WNb₂TaS₈ (space group P6̄m2, no. 187), V_S× center (site 3 of 4), 48-atom supercell; r²SCAN+SOC; near-Fermi-level density of states (DOS, window half-width ≈ 0.4 eV): 0.419 states/eV per atom
TiNb₂Ta₃C₆ (space group P1̄, no. 2); GGA-PBEsol; near-Fermi-level density of states (DOS, window half-width ≈ 0.4 eV): 0.333 states/eV per atom
CoV₃Hf₂ (space group R3̄m, no. 166), Bᵢ× center, 24-atom supercell; GGA-PBEsol; near-Fermi-level density of states (DOS, window half-width ≈ 0.4 eV): 0.997 states/eV per atom
AuNi₃ (space group I4/mmm, no. 139), Li_Ni center (site 1 of 2), 16.7% Li substitution; DFT-LDA; near-Fermi-level density of states (DOS, window half-width ≈ 0.4 eV): 1.444 states/eV per atom; spin polarisation of the electronic states near the Fermi level: -31.82 %; total magnetic moment per cell: 1.683 μB; maximum local spin moment: 0.356 μB
BiAgMg (space group P4/nmm, no. 129); WC; near-Fermi-level density of states (DOS, window half-width ≈ 0.4 eV): 0.238 states/eV per atom
Y3Sc2SiTe5 (space group C2/m); r²SCAN+SOC; near-Fermi-level density of states (DOS, window half-width ≈ 0.4 eV): 0.301 states/eV per atom
PdSrSi₃ (space group I4mm, no. 107); GGA-PBEsol; near-Fermi-level density of states (DOS, window half-width ≈ 0.4 eV): 0.325 states/eV per atom
Sn5Si2Ge7 (space group R3m), neutral H interstitial, 42-atom cell; r²SCAN+D3(BJ)-ATM; near-Fermi-level density of states (DOS, window half-width ≈ 0.4 eV): 0.127 states/eV per atom
InRh₃ (space group I4/mmm, no. 139), Ni_Rh center (site 2 of 2), 16.7% Ni substitution; r²SCAN; near-Fermi-level density of states (DOS, window half-width ≈ 0.4 eV): 0.940 states/eV per atom; spin polarisation of the electronic states near the Fermi level: 4.85 %; total magnetic moment per cell: 1.787 μB; maximum local spin moment: 0.615 μB
Al₃Pt₂ (space group C2/m, no. 12); mTASK; near-Fermi-level density of states (DOS, window half-width ≈ 0.4 eV): 0.161 states/eV per atom
Zn₃Ru (space group I4/mmm, no. 139); HSE; near-Fermi-level density of states (DOS, window half-width ≈ 0.4 eV): 0.329 states/eV per atom
PtMg₂Sr (space group R3m, no. 160), Au_Pt center, 1 out of 8; BEEF-vdW; near-Fermi-level density of states (DOS, window half-width ≈ 0.4 eV): 0.575 states/eV per atom